Compound; Case; Theory; Remark; Electronic energy of the quartet relative to the doublet [eV]
gaseous ReO(OH)⁻; doublet, anion of: hydroxooxorhenium; ωB97M-V//ωB97X-D3(BJ); -; 0.46
gaseous IrOCl3⁻; doublet, anion of: trichlorooxoiridium; PBE0-D3(BJ)//ωB97X-D3(BJ); a ground state's spin is unsure; 0.00
gaseous NiBr2⁺; doublet, rearranged, cation of: nickel dibromide; B2GP-PLYP-D3(BJ)//ωB97X-D3(BJ); a ground state's spin is unsure; 0.13
gaseous Ru(PMe3)⁻; doublet, anion of: (trimethylphosphine)ruthenium; r2SCAN-D4//ωB97X-D3(BJ); -; 0.45
gaseous FeCpH(CO)⁻; doublet, anion of: carbonyl(cyclopentadienyl)hydridoiron; r2SCAN-D4//ωB97X-D3(BJ); -; 0.81
gaseous IrBr3⁻; doublet, anion of: iridium tribromide; ωB97M-V//ωB97X-D3(BJ); a ground state's spin is unsure; 0.06
gaseous MoCpH(CO)⁻; doublet, anion of: carbonyl(cyclopentadienyl)hydridomolybdenum; PBE0-D3(BJ)//ωB97X-D3(BJ); a ground state's spin is unsure; 0.16
gaseous IrHCl; name: chlorohydridoiridium; B2GP-PLYP-D3(BJ)//ωB97X-D3(BJ); -; 0.30